Computed values

Co1 Fe6 Pt1 (P4/mmm, tetragonal) by PBEsol => energy of formation -0.03 eV per atom
In2Ga3N5 (R3m) by r2SCAN+SOC (remark: doubtful: it includes the strain energy of another functional's geometry) => energy of formation -0.34 eV per atom
C1 Hf1 Ru1 (P-62m, hexagonal) by BLYP (remark: doubtful: it includes the strain energy of another functional's geometry) => energy of formation -0.28 eV per atom
Br1 Cs2 F6 Se1 (Fm-3m, cubic) by r2SCAN => energy of formation -2.06 eV per atom